DFT results

Crystal	Space group	Method	Volume per atom [A^3/atom]
LiAgBeAl2S5	P21	r2SCANh	19
InSnSiSb	Pc, No. 7	r2SCAN+rVV10	31